Q: What does LAK on r2SCAN geometries give for an O atom (bonded to 2 Ga and 1 Zn; 3.15 Å from the defect) at interstitial H (charge +1; as a hydroxyl; nearest metals Ga at 2.4 Å, In at 2.7 Å, Ga at 3.3 Å, Zn at 3.5 Å and Ga at 3.7 Å) in low-density amorphous InGaZnO4 (4.75 g/cm³) (remark: such values missed their lab check; a learned potential made the glass)?
A: The NQCC C_Q for ¹⁷O is 4.40 MHz.